Simulation summary

We ran r²SCAN+rVV10 on 2H-tungsten ditelluride (at 3 GPa) and found that its median ħω of optical transitions is 3.633 eV.